First-principles data

Compound; Symmetry; Method; Excess enthalpy over a mechanical mixture of Cm MgZn4O5 and Cm MgCd4O5 [meV/atom]
magnesium zinc cadmium oxide (MgZnCd3O5); Cm, #8; SevenNet-l3i5 (machine-learned potential); 10.10